{"formula": "ordered In₀.₂₅Al₀.₇₅P₀.₇₅Sb₀.₂₅(112̄0) slab", "sg": "R3m, #160", "case": "4.1-Å-thick slab", "xc": "HSE06", "average nearest-neighbor distance [Å]": 2.361, "z_max − z_min of the slab's atomic positions [Å]": 3.023, "shortest nearest-neighbor distance [Å]": 2.288}
{"formula": "SrPd₂Si₂(100) slab", "sg": "I4/mmm, #139", "case": "4.3-Å-thick slab", "xc": "AM05", "theoretical VBM–CBM gap [eV]": 0.00}
{"formula": "Al5NP4", "sg": "Imm2", "xc": "GFN1-xTB (tight binding)", "G_Hill [GPa]": 37.59, "isotropic Young's modulus in the Voigt–Reuss–Hill (VRH) scheme [GPa]": 95.98, "maximum zone-centre phonon frequency ω_max of the modelled cell [1/cm]": 471.1, "VRH Poisson's ratio": 0.277, "Vickers hardness HV from an empirical formula [GPa]": 5.676, "polycrystalline longitudinal sound velocity [km s⁻¹]": 7.247}
{"formula": "MgPtPdGe", "sg": "F4̄3m, #216", "xc": "r²SCAN+rVV10", "remark": "doubtful: it includes the strain energy of another functional's geometry", "formation energy from the elements [eV atom⁻¹]": -0.57}
{"formula": "Sc₅As₄Se", "sg": "I4/m, #87", "xc": "PBEsol", "formation energy from the elements [eV atom⁻¹]": -1.52}
{"formula": "Hf2Zr3S7Se3", "case": "V substituting for Hf (next to 2 S and 4 Se) in a sheet, 1 in 4", "xc": "HSE06", "unit cell dimension a [Å]": 3.670, "cell parameter along the b axis [Å]": 31.85, "vertical height h between the lowest and highest atoms [Å]": 3.241, "average distance from the dopant site to its 6 nearest neighbors [Å]": 2.515, "per-atom area change ΔA/A0 [%]": -1.462}
{"formula": "PdAuCuSn₂(112̄0) slab", "sg": "P3m1, #156", "case": "8.8-Å-thick slab", "xc": "r2SCAN", "average DOS within approximately ±0.2 eV of the Fermi level [states/eV per atom]": 0.363}
{"formula": "IrNi3B2", "sg": "C2/m", "case": "(110) surface, 10.1 Å film", "xc": "HISS", "remark": "doubtful: it includes the strain energy of another functional's geometry", "surface energy γ [J/m²]": 2.42}